{"formula": "trigonal Au2CuIn", "sg": "P3m1", "case": "on the lattice of Au2AgIn", "xc": "WC", "remark": "doubtful", "electronic density of states near the Fermi level (within about 0.2 eV) [states/eV per atom]": 0.275}
{"formula": "AlB2-type ScB2", "xc": "PBE", "electronic density of states near the Fermi level (within about 0.2 eV) [states/eV per atom]": 0.303, "⟨vF⟩ [10⁵ m/s]": 6.043}
{"formula": "tetragonal WSiC2", "sg": "P-4m2", "xc": "PBE", "electronic density of states near the Fermi level (within about 0.2 eV) [states/eV per atom]": 0.681, "⟨vF⟩ [10⁵ m/s]": 4.051}
{"formula": "cubic MgAl", "sg": "Fd-3m", "xc": "r2SCAN", "electronic density of states near the Fermi level (within about 0.2 eV) [states/eV per atom]": 0.411, "⟨vF⟩ [10⁵ m/s]": 10.46}